Ta₄TiTl₃ (Cmmm) by PET-OMat-S (machine-learned potential) (remark: doubtful: the cell and its end members may not have kept one structure) → mixing energy relative to Ti₅Tl₃ and Ta₅Tl₃ in the Cmmm structure 15.93 meV atom⁻¹